[vdW-DF2] Mo4S7Te (P3m1), In substituting for Mo (site 4 of 4), 1 in 12 (remark: doubtful: it includes the strain energy of another functional's geometry): ΔE_sub = 3.52 eV
[HISS] Ni2AgZnF8 (Cmmm), neutral Ag-on-Ni antisite, 24-atom cell (remark: not the ground state): net magnetic moment of the simulation cell (spin only) = 5 μ_B, highest spin moment of any atom = 1.804 μ_B
[DFT-HSE06] ZrTi₂GeO₈ (No. 35), (010)-oriented surface, 9.9 Å thick film: calculated minimum direct band gap = 2.694 eV
[DFT (LDA)] Li2YLuF8 (I-4): m_e* = 0.57 m_0
[BLYP] RhNi3Al4 (P4/mmm): mean density of states in a window of roughly ±0.2 eV centred on E_F = 0.360 states/eV per atom
[DFT-r2SCAN] Sr₂CuO₂ClI (No. 107), (100)-oriented surface, 4.0 Å thick film: calculated E_gap = 0.00 eV
[HISS] manganese germanide Mn₃Ge (No. 194): total magnetic moment per atom = 2.64 μB/atom [measured: Mn3Ge (D0_22, I4/mmm): saturation moment per atom 0.23 μB (298 K, composition Mn3.4Ge)]
[DFT-r2SCAN] Zn₃Al intermetallic (No. 123), (110)-oriented surface, 9.8 Å thick film: mean density of states in a window of roughly ±0.2 eV centred on E_F = 0.408 states/eV per atom
[DFT-r2SCAN] LaPtPdAl₂ intermetallic (No. 129), neutral missing platinum atom, 30 atoms per supercell: average outward movement of the atoms coordinating the defect site = 0.136 Å, maximum displacement of a host atom from its unrelaxed position = 0.151 Å
[HISS] TaW₃Mo₄ intermetallic (No. 47), neutral missing tungsten atom (site 1 of 2), 32 atoms per supercell: mean density of states in a window of roughly ±0.4 eV centred on E_F = 0.412 states/eV per atom
[r²SCAN+rVV10] LiYF4 (I41/a), (001) surface, 10.7 Å film: ionisation energy = 9.22 eV
[SCAN+rVV10] indium tin molybdenum oxide In₂SnMoO₈ (No. 65) (remark: doubtful: it includes the strain energy of another functional's geometry): formation enthalpy = -1.94 eV/atom
[PET-OMAD-S (machine-learned potential)] GeTe2 (I-42d): V/N = 30.7 A^3/atom
[DFT-HSE06] barium palladium silver antimonide BaPdAgSb₂ (No. 67): mean density of states in a window of roughly ±0.4 eV centred on E_F = 0.320 states/eV per atom
[DFT-r2SCAN] CoPt₂Ni intermetallic (No. 25), (110)-oriented surface, 8.6 Å thick film: E_surf = 1.77 J/m2
[MN12-L] Ba₃Zn₄Ga₂ intermetallic (No. 12): mean density of states in a window of roughly ±0.4 eV centred on E_F = 0.922 states/eV per atom
[DFT-PBEsol] ScHfPd₆ intermetallic (No. 123), cadmium substitutional on palladium (next to 4 Hf and 8 Pd), site fraction 1/24 (remark: doubtful: the average over energy may be far from the value at the Fermi level itself, and can even change the other way): mean density of states in a window of roughly ±0.4 eV centred on E_F = 0.179 states/eV per atom
[DFT-HSE06] AgAlSiS₄ (No. 82): calculated largest gap near E_F = 4.089 eV, calculated E_LUMO − E_HOMO = 4.089 eV
[DFT-PBEsol] TaNbMo₁₀ intermetallic (No. 12): polycrystalline longitudinal sound velocity = 6.279 km s⁻¹, shear sound speed (polycrystalline) = 3.342 km s⁻¹, Θ_D (elastic) = 444.5 K
[DFT-HSE06] Pt₂Ag intermetallic, slab cut parallel to the (112̄0) plane, slab thickness ca. 12 Å, Miller indices {110} in the underlying cubic lattice, Cu substitution at the outermost Ag positions: WF = 5.04 eV
[r²SCAN+D4] Ag₂Cu₂In intermetallic (No. 166), (101̄1)-oriented surface, 10.0 Å thick film: WF = 4.01 eV
[DFT-HSE06] Ba₄N₂HBr (No. 166), (112̄0)-oriented surface, 10.0 Å thick film: ionisation energy = 2.73 eV
[DFT-r2SCAN] MoFe₂Al intermetallic (No. 225) (remark: not the ground state; doubtful: it includes the strain energy of another functional's geometry): formation enthalpy = 0.00 eV/atom
[DFT-HSE06] Rb2PdP2 (Cmcm), neutral P-on-Pd antisite, 30-atom cell, from the pure elements: energy of formation = 2.51 eV